First-principles data

diamond cubic Si (Fd3̄m), N substitutional paired with an Au substitutional, charge 0, spin 1, about C3v symmetry, nucleus: Si with 4 Si at 2.35 to 2.36 Å, 7.7 Å from the atom with the most spin, mean of 6 alike; PBEsol on HSE06 geometries (remark: the ground state is unsure); net spin on the atom (in its Voronoi cell): 0.018 electrons
gaseous SiMe3(O2CH), name: (formato)trimethylsilane; CCSD(T)//ωB97X-D3(BJ) (remark: not checked against measurements); vertical ionization energy: 10.75 eV; adiabatic ionization energy: 9.43 eV